Computed values

With r2SCAN+rVV10, we obtain for Bi8Te9 (R-3m) (remark: without LO-TO splitting) a highest zone-center phonon of 144 cm-1.

With r2SCAN meta-GGA, we obtain for BaAgZnF6 (C2) (remark: without LO-TO splitting) a highest zone-center phonon of 432 cm-1.

With r2SCAN meta-GGA, we obtain for AgV2O6 (C2/c, no. 15) (remark: has imaginary modes; without LO-TO splitting) a highest zone-center phonon of 950 cm-1.

With r2SCAN meta-GGA, we obtain for gamma-lithium iodate (remark: without LO-TO splitting) a highest zone-center phonon of 860 cm-1. As measured, LiIO3 (P63) has a highest zone-centre phonon of 848 cm⁻¹ (single crystal, E1 polar mode, Raman).